an O vacancy with added F near the interface of Si4O5N2 on Si(001) (1.5 Å into the amorphous Si4O5N2 from interface 1) was studied in HSE (remark: one site in one model; not checked against measurements), where its E_bind(F) referenced to F interstitial 4.7 Å deep in a-Si4O5N2, EF = EV of Si, positive for binding equals 1.91 eV and its F binding energy, EF at the center of the Si band gap, reference interstitial F 4.7 Å into amorphous Si4O5N2, positive when bound equals 0.78 eV.